Calculated properties

bare Ru(0001) versus methylated amorphous SiO2 (a model of SiOCH), with 2.8 Si-CH3 and 1.4 OH per nm², initial uptake of tricarbonyl(trimethylenemethane)ruthenium after the inhibitor butylamine (100 Pa; a layer with a one-molecule gap in each cell wherever it stays), precursor at 10 Pa by transition-state theory on r²SCAN+rVV10 (no better than guessing on published processes) (remark: this method missed its lab check on sticking probabilities; first steps on ideal surfaces, not a film's selectivity; one patch of a glass that a learned potential made; the limits are for a further step that takes 1 s or no time; the slab may have a lower form; this approach missed its lab check on selectivity; uptake on Ru(0001) may be too high; uptake on SiOCH may be too low) -> lower limit of log10 of the uptake rate on Ru(0001) over that on SiOCH (250 °C) 9.7, lower limit of log10 of the uptake rate on Ru(0001) over that on SiOCH (350 °C) 8.9, upper limit of log10 of the uptake rate on Ru(0001) over that on SiOCH (250 °C) 11.1, upper limit of log10 of the uptake rate on Ru(0001) over that on SiOCH (350 °C) 12.2